Computed values

CaGe3S4 (Pm) by r2SCAN+rVV10 shifted to the HSE06 gap -> refractive index at 589 nm (at 19° from a) 3.51, refractive index at 589 nm (at 21° from c) 3.84, refractive index at 589 nm (along b) 4.54
AgO4Te (No. 66) by hybrid DFT (HSE06) -> sizes of the largest moments within atomic spheres (Ag) 0.48 μB
IrPSe (No. 31) by DFT (r2SCAN) -> field gradient Vzz (P) 10.4 ×10²¹ V/m², field gradient's asymmetry (P) 0.05, field gradient Vzz (Se) 15.9 ×10²¹ V/m², field gradient's asymmetry (Se) 0.94
FeSb (Pmma) by r2SCAN+rVV10 -> states at the Fermi level 0.47 per eV per atom
K2LuIrO6 (Fm-3m) by DFT (r2SCAN) -> theoretical band gap 0.00 eV
Ni9SbSn2 (No. 123) by DFT (r2SCAN) -> mean Bader basin volume (Ni) 11.6 Å³, mean Bader basin volume (Sn) 14.8 Å³, mean Bader basin volume (Sb) 16.0 Å³
GePt2SiY (No. 129) by DFT (r2SCAN) -> states at the Fermi level 0.49 per eV per atom
AsFeO (No. 14) by DFT (r2SCAN) -> plasma frequency 1.66 eV, rms Fermi velocity 2.68 ×10⁵ m/s, resistivity times mean free path 49.7 ×10⁻¹⁶ Ω m², lowest plasma frequency 1.06 eV, highest plasma frequency 1.92 eV, resistivity times mean free path along best axis 38.4 ×10⁻¹⁶ Ω m²
GdLiPtSn (No. 216) by DFT (r2SCAN) -> formation energy -0.95 eV/atom
F8Ra2Ru (No. 12) by DFT (r2SCAN) -> mean Bader basin volume (Ra) 28.7 Å³, mean Bader basin volume (Ru) 10.7 Å³, mean Bader basin volume (F) 16.6 Å³
Y6Ge2SiTe3 (C2/m) by r2SCAN+rVV10 -> nearest neighbours (Y–Si) 2.88 Å, nearest neighbours (Y–Ge) 2.89 Å, nearest neighbours (Y–Te) 3.15 Å
Al6CoZn2 (No. 189) by DFT (r2SCAN) -> magnetisation 0.039 T, spin polarisation at Fermi level 12 %